Simulation summary

With PBE0-D3(BJ)//ωB97X-D3(BJ), we obtain for the gas-phase ion-pair formation e⁻ + SiH2Ph → SiH2⁻ + Ph⁺ + e⁻ (remark: not checked against measurements) a 0 K thermochemical threshold energy of 10.41 eV.

Calculations on the gas-phase dissociative electron attachment e⁻ + PH2(OtBu) → PH(OtBu) + H⁻ with CCSD(T)//ωB97X-D3(BJ) (remark: not checked against measurements) yield a 0 K thermochemical threshold energy of 2.51 eV.

With ωB97M-V//ωB97X-D3(BJ), we obtain for the gas-phase ion-pair formation e⁻ + SiCpMe3 → SiCpMe2⁺ + CH3⁻ + e⁻ (remark: not checked against measurements) a 0 K thermochemical threshold energy of 9.32 eV.

With r2SCAN-D4//ωB97X-D3(BJ), we obtain for the appearance of F⁺ from gaseous ZrFCl<sub>2</sub> under electron impact (co-products: ZrCl<sub>2</sub> + 2 e⁻) (remark: not checked against measurements) a 0 K thermochemical threshold energy of 24.35 eV.

Calculations on the gas-phase ion-pair formation e⁻ + Se(vinyl)Cl → Se(vinyl)⁺ (rearranged) + Cl⁻ + e⁻ with PBE0-D3(BJ)//ωB97X-D3(BJ) (remark: not checked against measurements; a ground state's spin is unsure) yield a 0 K thermochemical threshold energy of 7.54 eV.

Calculations on the gas-phase dissociative electron attachment e⁻ + RhCp(cod) → Rh(cod)⁻ + Cp (cod: 1,5-cyclooctadiene) with ωB97M-V//ωB97X-D3(BJ) (remark: not checked against measurements; a ground state's spin is unsure) yield a 0 K thermochemical threshold energy of 3.91 eV.

Calculations on the gas-phase dissociative ionization e⁻ + BBr3(thf) → BBr2(thf) + Br⁺ + 2 e⁻ (thf: tetrahydrofuran) with r2SCAN-D4//ωB97X-D3(BJ) (remark: not checked against measurements) yield a 0 K thermochemical threshold energy of 15.79 eV.

Calculations on the gas-phase dissociative ionization e⁻ + SbH2 → SbH⁺ + H + 2 e⁻ with ωB97M-V//ωB97X-D3(BJ) (remark: not checked against measurements) yield a 0 K thermochemical threshold energy of 11.21 eV.

With PBE0-D3(BJ)//ωB97X-D3(BJ), we obtain for the gas-phase dissociative ionization e⁻ + MoCl2(CO)2 → MoCl2(CO)⁺ + CO + 2 e⁻ (remark: not checked against measurements) a 0 K thermochemical threshold energy of 10.11 eV.

With r2SCAN-D4//ωB97X-D3(BJ), we obtain for electron-attachment-induced NCO loss from gas-phase SbCl<sub>2</sub>(NCO) giving SbCl<sub>2</sub>⁻ (remark: not checked against measurements; a ground state's spin is unsure) a 0 K thermochemical threshold energy of 1.52 eV.

Calculations on the gas-phase dissociative ionization e⁻ + ZnEt(OH) → ZnEt + OH⁺ + 2 e⁻ with ωB97M-V//ωB97X-D3(BJ) (remark: not checked against measurements) yield a 0 K thermochemical threshold energy of 17.29 eV.

Calculations on the gas-phase dissociative electron attachment e⁻ + CHFBr → CHBr + F⁻ with PBE0-D3(BJ)//ωB97X-D3(BJ) (remark: not checked against measurements; a ground state's spin is unsure) yield a 0 K thermochemical threshold energy of 1.82 eV.

With r2SCAN-D4//ωB97X-D3(BJ), we obtain for the gas-phase dissociative ionization e⁻ + MoO2(OMe) → MoO(OMe) + O⁺ + 2 e⁻ (remark: not checked against measurements) a 0 K thermochemical threshold energy of 20.23 eV.

Calculations on the gas-phase dissociative ionization e⁻ + Si(NMe2)(OH) → Si(OH)⁺ + NMe2 + 2 e⁻ with ωB97M-V//ωB97X-D3(BJ) (remark: not checked against measurements) yield a 0 K thermochemical threshold energy of 10.47 eV.

Calculations on the gas-phase dissociative ionization e⁻ + SeH(NCO) → Se(NCO) + H⁺ + 2 e⁻ with r2SCAN-D4//ωB97X-D3(BJ) (remark: not checked against measurements) yield a 0 K thermochemical threshold energy of 16.53 eV.

Calculations on the reaction BH(OH)<sub>2</sub>(g) + e⁻ → BH(OH)⁺(g) + OH⁻(g) + e⁻ with r2SCAN-D4//ωB97X-D3(BJ) (remark: not checked against measurements) yield a 0 K thermochemical threshold energy of 11.67 eV.